Computed values

At the ωB97X-D3(BJ) level, the gas-phase silylation MoH2Cp2 + Si2Cl6 → MoH(SiCl3)Cp2 + SiHCl3 shows a new Mo–Si bond length in the first product of 2.45 Å, a Mayer bond order of the first product's new molybdenum–silicon bond of 0.93, a Hirshfeld atomic charge of molybdenum in product 1 of 0.32 e, a r(Si–H) for the bond formed in the second product of 1.47 Å, a Mayer bond order of the new Si-H bond in the second product of 0.94 and a Hirshfeld atomic charge of Si in the second reaction product of 0.35 e.